Calculated properties

SiH3SiHSiH3 adsorbed on Si-terminated MnP-type RhSi(011) (axes b < a < c) by RPBE//rev-vdW-DF2 (remark: the same calculation in rev-vdW-DF2 missed its lab check; an adsorbate has partly split) → E$_{form}$ using SiH$_4$ gas and H$_2$ gas as references -0.58 eV
interstitial Cl in amorphous In-Ga-Zn oxide (In:Ga:Zn = 2:1:2), mean over sites, Fermi level at the conduction band minimum, against ½Cl2 by HSE06 hybrid DFT (remark: a learned potential made the glass; not checked against measurements) → formation energy in charge state -1 -0.61 eV
F on O's site in amorphous In-Ga-Zn oxide (In:Ga:Zn = 3:2:1), at an O site originally bonded to Ga at 2.00 Å, In at 2.15 Å, In at 2.17 Å, In at 2.23 Å, Fermi level at the conduction band minimum, against ½F2 and ½O2 by HSE06 (relaxed in HSE06) (remark: a learned potential made the glass; not checked against measurements; one site in one model; includes a lasting rearrangement of the glass) → formation energy in charge state -1 0.22 eV
H_i in the interfacial region of HfO$_2$ on Si(001), 0.6 Å into the Si from interface 1, the upper (001) face of Si against HfO2, bonded to 1 O at charge +1, bonded to 1 Hf + 1 Si at charge -1, Fermi level at the VBM of Si, against H2 molecules by r2SCAN meta-GGA (remark: one site in one model; its depth differs with its charge; not checked against measurements) → defect formation energy in charge state +1 -0.66 eV
CF2C(O)CC(CF3)O adsorbed on Rh(211) by rev-vdW-DF2 (remark: this method missed its lab check) → formation energy ΔE$_f$ with respect to gaseous H$_2$O, CH$_4$, HF and H$_2$ 8.41 eV
CH3C(C)(CH3)NH2 adsorbed on Ni(111) by RPBE//rev-vdW-DF2 (remark: the same calculation in rev-vdW-DF2 missed its lab check) → E$_{form}$ (ref. CH$_4$(g), NH$_3$(g), H$_2$(g)) 4.48 eV
Al(N(CH3)3) adsorbed on Co(0001) by r2SCAN+rVV10//rev-vdW-DF2 (remark: the same calculation in rev-vdW-DF2 missed its lab check) → formation energy taking Al(s), CH$_4$(g), NH$_3$(g) and H$_2$(g) as the reference states 1.35 eV
interstitial H near the interface of nitrided SiO2 on 4H-SiC(11-20), 5.5 Å into the amorphous SiO2 from interface 1, bonded to 1 O at charge +1, bonded to 1 Si at charge -1, Fermi level at the VBM of 4H-SiC, against H2 molecules by HISS (remark: one site in one model; not checked against measurements) → defect formation energy in charge state 0 2.26 eV
Al(N(CH$_3$)$_2$)3Br(ads) on aluminum/scandium-terminated Al$_3$Sc(111) by RPBE//rev-vdW-DF2 (remark: the same calculation in rev-vdW-DF2 missed its lab check) → formation energy relative to Al(s), HBr(g), CH$_4$(g), NH$_3$(g) and H$_2$(g) 5.14 eV
substitutional N on the O site in amorphous Ga-Zn-O (Ga:Zn = 5:1), O site, d(Ga–O) = 1.82, 1.84, 1.95 Å in the defect-free cell, E$_F$ = E$_{CBM}$, chemical potentials from ½N$_2$ and ½O$_2$ by r2SCAN meta-GGA (remark: a learned potential made the glass; not checked against measurements, and a related check on crystals missed; a single hole may be bound too weakly; one site in one model; may include the glass's own relaxation) → formation energy in charge state 0 4.48 eV
SiIN(CH3)2 adsorbed on Si/Ti-terminated C54-TiSi2(131) (axes a < b < c) by rev-vdW-DF2 (remark: this method missed its lab check; a bond is so stretched that an adsorbate may be little more than its pieces; some starts fell apart, so it may be short-lived) → formation energy against CH$_4$(g), NH$_3$(g), SiH$_4$(g), HI(g) and H$_2$(g) -1.93 eV
an interstitial O2 molecule in amorphous In-Ga-Zn oxide (In:Ga:Zn = 3:1:1), at a site beside a void where it rests at charge 0 as a triplet O2 molecule, with O bonded to no metal, and O bonded to no metal, Fermi level at the conduction band minimum, against O2 gas by HSE06 (relaxed in HSE06) (remark: a learned potential made the glass; not checked against measurements, and a related check on crystals missed; without dispersion; one site in one model; includes a lasting rearrangement of the glass) → formation energy in charge state 0 0.75 eV, formation energy in charge state -1 0.44 eV